First-principles data

Formula, Space group, Method, Result
cubic Cs3SeO4F, P-43m, PBEsol, modulus of rigidity (Hill average) 10.89 GPa; VRH Young's modulus 28.58 GPa; c11 37.44 GPa; c12 19.19 GPa; c44 12.26 GPa
monoclinic PbBrI, P2_1/m, r²SCAN+rVV10, cell parameter a 7.367 Å; b 4.484 Å; unit-cell parameter c 7.752 Å; D_calc 5.798 g/cm³; average nearest-neighbor distance ⟨dNN⟩ 3.105 Å; lattice angle β of the conventional cell 112.2 °